At the ωB97M-V//ωB97X-D3(BJ) level, the process AsClBr(g) + e⁻ → AsBr(g) + Cl⁺(g) + 2e⁻ (remark: not checked against measurements) shows a thermochemical threshold energy at 0 K of 16.13 eV.
According to ωB97M-V//ωB97X-D3(BJ), gaseous AsFCl (name: chlorofluoroarsenic) has a As 4p share of the orbital emptied by vertical ionization of 77 %, a Cl 3p share of the orbital emptied by vertical ionization of 13 %, a F 2p share of the orbital emptied by vertical ionization of 7 % and a root-mean-square radius of the orbital emptied by vertical ionization of 1.6 Å.
According to transition-state theory on r²SCAN+rVV10 (no better than guessing on published processes), the initial uptake of tricarbonyl(trimethylenemethane)ruthenium after the inhibitor butanal (100 Pa; a full layer wherever it stays) on pair of bare W(110) and, as its reference, amorphous SiO₂ with 4.1 OH/nm² (precursor supplied at 10 Pa) (remark: this method missed its lab check on sticking probabilities; first steps on ideal surfaces, not a film's selectivity; one patch of a glass that a learned potential made; the limits are for a further step that takes 1 s or no time; the reference surface relaxed to a lower form; the slab has a lower form; this approach missed its lab check on selectivity; uptake on W(110) is rough) has a lower limit of log10 of the uptake rate on W(110) over that on SiO2 (150 °C) of -8.2, a lower limit of log10 of the uptake rate on W(110) over that on SiO2 (250 °C) of -9.5, a lower limit of log10 of the uptake rate on W(110) over that on SiO2 (350 °C) of -10.4, a upper limit of log10 of the uptake rate on W(110) over that on SiO2 (150 °C) of -7.0, a upper limit of log10 of the uptake rate on W(110) over that on SiO2 (250 °C) of -4.5 and a upper limit of log10 of the uptake rate on W(110) over that on SiO2 (350 °C) of -2.0.
According to HSE06-D3(BJ)//r²SCAN+rVV10, an inhibitor layer of butanoic acid (bound by nPrCOOH + OH* → C4H7O2* + H2O) on amorphous HfO2 with 6.7 OH per nm² (1.19 nm² cell) (remark: r2SCAN+rVV10 missed its lab check on layers' densities and losses; one patch of a glass that a learned potential made) has a reaction energy per added molecule (from 0 to 0.8 per nm²) of -0.71 eV, a reaction energy per added molecule (from 0.8 to 1.7 per nm²) of -0.69 eV, a reaction energy per added molecule (from 1.7 to 2.5 per nm²) of -1.04 eV, a reaction energy per added molecule (from 2.5 to 3.3 per nm²) of -1.14 eV, a reaction energy per added molecule (from 3.3 to 4.2 per nm²) of -0.36 eV and a reaction energy per added molecule (from 4.2 to 5 per nm²) of -0.22 eV.
At the CCSD(T)//ωB97X-D3(BJ) level, the gas-phase ion-pair formation e⁻ + AsH2(iPr) → AsH2⁻ + iPr⁺ + e⁻ (remark: not checked against measurements) shows a thermochemical threshold energy at 0 K of 8.65 eV.
According to HSE06-D3(BJ)//r²SCAN+rVV10, the reaction AlI2* + F* → Al vacancy + AlFI2(g) at a top Al atom (originally bonded to 4 F and 2 O) on a-AlOF (on a reconstructed surface, cell area 1.39 nm²) (remark: not checked against measurements; a state may be metastable; one site of one small amorphous model) has a desorption energy of the etch product of 5.19 eV.
At the r²SCAN+rVV10//rev-vdW-DF2 level, the (101) surface plane of MoSi₂ in I4/mmm, tetragonal (outer planes as cut: Mo/Si/Si/Mo at depths of 0.0/1.0/2.0/3.0 Å, axes: 3.2 × 3.2 × 7.9 Å) (remark: not checked against measurements) shows a surface energy (at mid-range chemical potentials) of 4.13 J/m2.
According to r²SCAN+rVV10, EtI adsorbed on Si0.5Ge0.5(100)-(2×1), with one H on each dimer atom (non-dissociative adsorption, θ = 0.82 nm⁻²) (remark: one random arrangement of the alloy) has a net Bader charge on the adsorbate of 0.01 e and a vacuum level shift on adsorption of -0.28 eV.
At the HSE06 on r²SCAN geometries level, an H atom (of a hydroxyl; nearest O at 1.021 and 1.49 Å; its O has In at 2.19 Å (which has 6 O), In at 2.21 Å (6 O), In at 2.26 Å (6 O)) at interstitial H (charge +1; as a hydroxyl; nearest metals Ga at 2.5 Å, Ga at 2.6 Å, In at 2.6 Å, In at 2.7 Å and In at 2.7 Å) in amorphous InGaZnO4 (cooled at 3 K/ps) (remark: such values missed their lab check, which had only other elements; a learned potential made the glass) shows a quadrupole coupling C_Q of ²H of 0.145 MHz and a field-gradient asymmetry η of 0.08.
According to HISS, an interstitial Ag atom in wurtzite GaN (total magnetization (μB): 1 for q = +2, 0 for q = +1) (remark: such values missed their lab check) has an emission width at 0 K (electron capture at charge +2) of 0.39 eV.
At the r²SCAN level, an O atom (bonded to 1 In, 1 Ga and 2 Zn; 2.70 Å from the defect) at interstitial H (charge -1; as H on metal; nearest metals In at 1.8 Å, In at 2.1 Å, Zn at 2.5 Å, Ga at 2.5 Å and Zn at 3.2 Å) in non-crystalline In–Ga–Zn oxide with [In]:[Ga]:[Zn] = 4:2:3 (remark: such values missed their lab check; a learned potential made the glass; usually not the lowest form at this charge) shows a quadrupole coupling C_Q of ¹⁷O of -4.74 MHz and a field-gradient asymmetry η of 0.51.
At the PBE0-D3(BJ)//ωB97X-D3(BJ) level, the gas-phase dissociative electron attachment e⁻ + Si(iPr)F2 → SiF2 + iPr⁻ (remark: not checked against measurements) shows a thermochemical threshold energy at 0 K of 1.98 eV.